According to HSE, the W-C pair (WHf–CO) in monoclinic HfO2 (charge -1, spin 1/2, on the O site with 4 Hf at a mean 2.20 Å, about C1 symmetry, nucleus: Hf with 6 O at 2.06 to 2.24 Å and 1 C at 2.29 Å, 3.53 Å from the atom with the most spin) (remark: hardly checked against measurements for such a metal; the isotropic part lacks core polarization) has a smallest-magnitude principal value of the ¹⁷⁷Hf hyperfine tensor of -7.87 MHz, a principal component of A(¹⁷⁷Hf) with the second-largest magnitude of -8.00 MHz and a ¹⁷⁷Hf HFC principal value Aii (greatest in magnitude) of -10.8 MHz.